Computed values

[MS2] AlZr₃C [Pm3̄m, no. 221]: heat of formation = -0.57 eV per atom
[PBEsol] Ga₆P₃As₂Sb [Pmm2, no. 25]: heat of formation = -0.30 eV per atom
[PBEsol] ordered Zr₀.₅Ti₀.₅VSi [P4mm, no. 99]: heat of formation = -0.75 eV per atom
[PBEsol] Mo₂Ta₂CN₃ [Pmm2, no. 25]: heat of formation = -0.74 eV per atom
[SCAN] W₃Ru₂C₂N₃ [P6̄m2, no. 187]: heat of formation = 0.21 eV per atom
[PBEsol] TiNb3Co4Ni2Al2 [Cm]: heat of formation = -0.30 eV per atom
[PET-OMat-S (machine-learned potential)] Au₂VTi₅ [P4̄m2, no. 115]: heat of formation = -0.31 eV per atom
[LDA] PtSnTe₄ [Imma, no. 74]: heat of formation = -0.21 eV per atom
[HSE06] PbMg₃Se₄ [Pmmm, no. 47]: heat of formation = -1.13 eV per atom
[r2SCAN+D3(BJ)] InSbCl6 [P312]: heat of formation = -1.22 eV per atom
[PET-MAD-S 1.6+D3(BJ) (machine-learned potential)] ordered BeZnSe₁.₅S₀.₅ [Cm, no. 8]: heat of formation = -0.94 eV per atom
[r²SCAN] Sn₂MoHfS₈ [C2/m, no. 12]: heat of formation = -0.79 eV per atom
[LDA] Si₆GeCSn₄ [C2, no. 5] (remark: doubtful: it includes the strain energy of another functional's geometry): heat of formation = 0.29 eV per atom
[HSE06] PtPdSc₂Ca [Cmcm, no. 63]: heat of formation = -0.93 eV per atom
[PBEsol] HfTiNbC3 [I4mm]: heat of formation = -0.85 eV per atom
[r2SCAN+D3(BJ)] InSbSe₃ [P2₁/m, no. 11]: heat of formation = -0.49 eV per atom
[PBEsol] ordered In₀.₅Ga₀.₅Sb [Pmm2, no. 25]: heat of formation = 0.03 eV per atom
[MACE-MPA-0 (machine-learned potential)] LaGaOSe2 [Pbcm]: heat of formation = -1.85 eV per atom
[r²SCAN] VZr₂HfN₄ [P6̄m2, no. 187]: heat of formation = -1.59 eV per atom
[PET-OMAD-S (machine-learned potential)] ordered InP₀.₆Sb₀.₄ [R3m, no. 160]: heat of formation = -0.10 eV per atom
[r2SCAN+D3(BJ)] BiYS₂Se [P2/m, no. 10]: heat of formation = -1.39 eV per atom
[PBEsol] Ta3In [P4/mmm]: heat of formation = 0.03 eV per atom
[r²SCAN] Zn₂Mg₅O₇ [I4/mmm, no. 139]: heat of formation = -2.62 eV per atom
[HSE06] AlCd₂NaS₄ [I4̄2m, no. 121]: heat of formation = -1.03 eV per atom